First-principles data

- magnesium metagermanate [P4mm], at 0.5 GPa: LDA (remark: doubtful) hole eff. mass (directional harmonic avg.) 1.143 m0